At the PBEsol+D3(BJ) level, LiLa2CuO2Se2 (P-4m2) shows a lowest optical phonon at the zone centre (negative if imaginary) of 86.25 cm⁻¹. According to SevenNet-0 (machine-learned potential), Co3PtN (No. 221) (-1% equibiaxial strain in (001)) has a lowest optical phonon at the zone centre (negative if imaginary) of 107.1 cm⁻¹. At the MACE-MPA-0 (machine-learned potential) level, W2IrCu (No. 139) shows a lowest optical phonon at the zone centre (negative if imaginary) of 95.97 cm⁻¹. At the Stillinger-Weber (force field) level, Zn5S2SeTe2 (Cm) (-1% biaxial strain in the (001) plane) shows a lowest optical phonon at the zone centre (negative if imaginary) of 73.47 cm⁻¹. According to rev-vdW-DF2, AuSbAs (P3m1) has a lowest optical phonon at the zone centre (negative if imaginary) of 58.79 cm⁻¹. At the DFT-HSE06 level, ordered In0.75Al0.25P (No. 121) shows a lowest optical phonon at the zone centre (negative if imaginary) of 79.74 cm⁻¹. At the DFT-r2SCAN level, In6P3SbAs2 (No. 8) shows a lowest optical phonon at the zone centre (negative if imaginary) of 36.44 cm⁻¹. At the DFT-HSE06 level, V3TiC4 (No. 65) shows a lowest optical phonon at the zone centre (negative if imaginary) of 143.6 cm⁻¹.